First-principles data

Crystal  Space group  Case  Theory  Remark  Result
Sr$_{2}$Sb$_{2}$Te(101)  I4/mmm  12.5 Å slab  HISS  -  electron affinity 2.38 eV
(010) InGaAl₂P₂Sb₂ surface  No. 8  4.1 Å thick film  PBEsol  -  ionization energy 5.35 eV
RbGaF$_{3}$  P-1  -  PBEsol  -  electron effective mass 0.99 electron masses
Ti$_{3}$Ni$_{3}$GeSi$_{2}$(10-10)  P-62m  15.8 Å slab  HSEsol  doubtful: it includes the strain energy of another functional's geometry  surface energy 3.02 J/m²
NiAl4  I4/mmm  neutral Ni-on-Al antisite (13-fold site), 45-atom cell  r²SCAN  -  density of states within about 0.4 eV of the Fermi level 0.374 states/eV per atom
BaZn$_{2}$Si$_{2}$O$_{7}$  Cmcm  -  r2SCAN+SOC  -  theoretical widest gap near the Fermi level 4.021 eV; theoretical gap between filled and empty levels 4.021 eV
Hf$_{3}$Zr$_{3}$In  P6$_{3}$/m  point defect Ti$_{\mathrm{Zr}}$, 1 out of 12  PBEsol  -  substitution energy 0.23 eV
Pd3PtSe8  R-3  -  PBEsol  -  transverse speed of sound in a polycrystal 1.775 km/s; elastic Debye temperature 222.3 K
Nb$_{2}$Pd$_{9}$In  P4/mmm  point defect Cd$_{\mathrm{Pd}}$ (site 4 of 4), 1 out of 18  OFR2  doubtful: it includes the strain energy of another functional's geometry  substitution energy 1.27 eV
WMoAl$_{2}$(110)  P4mm  11.4 Å slab  HSE03+SOC  -  theoretical band gap 0.00 eV
InGa7Te3Se5  P3m1  P substituting for Se (site 3 of 5), 1 in 15  rVV10  -  substitution energy 1.11 eV
Mg$_{4}$Rh$_{2}$Ag$_{3}$  P-3m1  -  PBEsol  -  elastic constant C33 181.3 GPa; elastic constant C44 36.34 GPa; Poisson's ratio (Hill average) 0.325; longitudinal speed of sound in a polycrystal 4.606 km/s; transverse speed of sound in a polycrystal 2.344 km/s; elastic Debye temperature 310.1 K
TaMn$_{4}$Ru  F-43m  point defect V$_{\mathrm{Ru}}^{0}$, 24-atom supercell  rSCAN  doubtful: the average over energy may be far from the value at the Fermi level itself, and can even change the other way  density of states within about 0.4 eV of the Fermi level 1.235 states/eV per atom
Sc5Ni4Zn  P4/mmm  (110) surface, 8.9 Å film  HSE06  doubtful: it includes the strain energy of another functional's geometry  surface energy 1.33 J/m²
CsRbY2Se4  P-6m2  (11-20) surface, 4.2 Å film  mBEEF  -  theoretical smallest direct gap 3.214 eV
tetragonal NiRh$_{2}$O$_{4}$  -  point defect As$_{\mathrm{O}}$, 1 out of 16  SOGGA  doubtful: it includes the strain energy of another functional's geometry  substitution energy 2.28 eV
pyrite PdSe$_{2}$  -  -  MACE-MPA-0 (machine-learned potential)  -  shear modulus (Hill average) 24.68 GPa; Young's modulus (Hill average) 66.03 GPa; elastic constant C11 98.96 GPa; elastic constant C12 52.46 GPa; elastic constant C44 25.67 GPa; Poisson's ratio (Hill average) 0.338
ScO(11-20)  R-3m  8.2 Å slab  N12  -  work function 2.51 eV
rocksalt CrN  Fm-3m  point defect Pt$_{\mathrm{Cr}}$, 1 out of 16  MACE-MPA-0 (machine-learned potential)  not the ground state  substitution energy 3.46 eV
CoGe2  -  (100) film, about 7 Å thick, with Ni for the outermost Co  HSE06  -  density of states within about 0.2 eV of the Fermi level 0.361 states/eV per atom
CuPbAsO$_{4}$(010)  P-1  11.4 Å slab  HISS+SOC  -  theoretical band gap 3.71 eV
CaHf$_{2}$Ni$_{9}$  C2/m  -  OFR2  -  density of states within about 0.4 eV of the Fermi level 1.016 states/eV per atom; spin polarisation near the Fermi level -12.56 %; largest spin moment on one atom 0.167 μB
Sc$_{4}$HfAl$_{2}$  R-3m  -  PBEsol  -  bulk modulus 72 GPa
Pd$_{4}$BiAs$_{3}$  Imm2  -  r²SCAN  -  density of states within about 0.2 eV of the Fermi level 0.415 states/eV per atom
Mn$_{2}$CoAl  F-43m  point defect Cu$_{\mathrm{Co}}$, 12.5% Cu doping  BEEF-vdW  doubtful: the moment doesn't fit the electron count, so bands are partly filled on this k-mesh  theoretical gap between filled and empty levels 0.000 eV
AgIn$_{2}$Te$_{3}$I  P1  -  HSE06  -  theoretical widest gap near the Fermi level 1.266 eV; theoretical gap between filled and empty levels 1.266 eV
MgAl$_{2}$S$_{4}$  I-42m  -  TM  -  hole mass (harmonic mean over directions) 1.152 m_e
YLu$_{2}$TaO$_{7}$  Cmcm  point defect Hf$_{\mathrm{Lu}}$, 1 out of 8  CAM-B3LYP  -  theoretical gap between filled and empty levels 4.449 eV; net spin moment of the cell 1 μB; largest spin moment on one atom 0.158 μB
CoIn$_{5}$  I4/mcm  point defect Cu$_{\mathrm{Co}}$, 1 out of 4  PBEsol  -  density of states within about 0.4 eV of the Fermi level 0.450 states/eV per atom
Al$_{6}$NAsSb$_{4}$  C2  point defect V$_{\mathrm{Sb}}^{0}$ (site 4 of 4), 36-atom supercell, elemental reference states  PBEsol+D3(BJ)  doubtful: it includes the strain energy of another functional's geometry  formation energy 2.53 eV
SrCa$_{4}$Bi$_{2}$O$_{2}$  Pmm2  -  SCAN  -  volume 25.1 Å³ per atom
AmOCl  P4/nmm  point defect V$_{\mathrm{Cl}}^{0}$, 24-atom supercell  HSE12  -  net spin moment of the cell 49 μB; largest spin moment on one atom 5.507 μB